DFT results

wurtzite AlN (P63mc), W on Al's site, charge +1, spin 1, about C3v symmetry, nucleus: Al with 4 N at 1.87 to 1.90 Å, 3.19 Å from the atom with the most spin, mean of 6 alike
functional: DD-PBE0 on HSE06 geometries
aluminum-27 nuclear quadrupole coupling eQV_zz/h: 3.76 MHz
N↑ − N↓ in the atom's Voronoi cell: 0.011 electrons